{"formula": "ordered Pb₄SnSe₃Te₀.₅S₁.₅", "sg": "Pm, No. 6", "xc": "SOGGA", "ΔE_f [eV/atom]": -0.47}
{"formula": "CuY₆Se₃S₂", "sg": "C2/m, No. 12", "xc": "PET-OMat-S (machine-learned potential)", "ΔE_f [eV/atom]": -1.63}
{"formula": "Fe₂Ru₂V₃", "sg": "R-3m, No. 166", "xc": "DFT-r2SCAN", "remark": "doubtful", "ΔE_f [eV/atom]": -0.18}
{"formula": "Zr6In2N", "sg": "Fm-3m", "xc": "DFT-r2SCAN", "ΔE_f [eV/atom]": -0.65}